{"compound": "gallium aluminum oxide (Ga3AlO6)", "space_group": "No. 146", "method": "LDA", "hole effective mass (harmonic mean over directions) [m₀]": 1.424}
{"compound": "SnGeSe2", "space_group": "No. 26", "system": "-1.5% biaxial strain in the (001) plane", "method": "rev-vdW-DF2", "hole effective mass (harmonic mean over directions) [m₀]": 0.303, "strain energy [meV per atom]": 3.380, "avg. in-plane stress (+ = tension) [GPa]": -1.401}
{"compound": "InAl2N3", "space_group": "Cm", "method": "PBE+D3", "remark": "doubtful", "hole effective mass (harmonic mean over directions) [m₀]": 1.105}
{"compound": "Ga5P2AsSb2", "space_group": "No. 8", "system": "-4.5% uniaxial strain along [001], other dimensions held", "method": "PBEsol", "remark": "doubtful: the gap is so narrow that the bands may be inverted", "hole effective mass (harmonic mean over directions) [m₀]": 0.244}